Simulation summary

Crystal, Space group, System, Method, Remark, Result
monoclinic Al2Te2ClBr, "Cm, #8", -, TASK, doubtful, electron effective mass m* 0.38 mₑ
cubic Be2RuH6, "Fm-3m, #225", -, EV93, -, average ε∞ 7.208; zero-frequency electronic refractive index (directional average) 2.685; birefringence (ne − no) 0.000
tetragonal Y3Au2Ag, "P4/mmm, #123", -, PET-MAD-S 1.6 (machine-learned potential), -, volume 23.5 Å3/atom
orthorhombic Hg4STe3, "Amm2, #38", fixed Cd4STe3 cell, DFT-r2SCAN, -, mean nearest-neighbour distance 2.696 Å; mean bond length between the Hg site and its 4 nearest neighbours 2.770 Å
Co2FeAl, Fm-3m, -, MVS, -, calculated electronic band gap 0.00 eV
monoclinic Ba2Bi2S5, "C2/m, #12", -, WC, doubtful: it includes the strain energy of another functional's geometry, E_f -1.14 eV atom⁻¹
trigonal HfWPtS6, "P3m1, #156", -, r²SCAN+rVV10, -, crystal density 6.984 g/cc; mean nearest-neighbour distance 2.447 Å; cell parameter a 3.479 Å; lattice constant c 17.00 Å; mean bond length between the W site and its 6 nearest neighbours 2.457 Å
Ca2Co4Si2GeSb, Amm2, -, DFT-HSE06, -, volume 16.0 Å3/atom
rhombohedral V3GaO6, "R3, #146", -, DFT-r2SCAN, -, net magnetization 0.60 μB/atom
BeZn2STe2, P63mc, -3% biaxial strain in the (11-20) plane, DFT-HSE06, -, lowest zone-center optical phonon frequency (negative if imaginary) 27.87 cm-1
tetragonal TaIrCoAl, "P4mm, #99", -, DFT-PBEsol, -, Debye temperature ΘD from the average sound velocity 401.2 K
orthorhombic Sc3GaN4, "Pmmm, #47", -, DFT-r2SCAN, -, d_max from Sc to its first coordination shell 2.252 Å